compound; space group; method; result
MnAu6; P4/mmm; r2SCAN with spin–orbit coupling; "magnetocrystalline anisotropy constant 0.12 MJ/m³; E_MAE 0.094 meV per magnetic atom"
Ba6IrN; C2/m; r2SCAN+rVV10; resistivity–mean free path product along the worst axis 137 ×10⁻¹⁶ Ω m²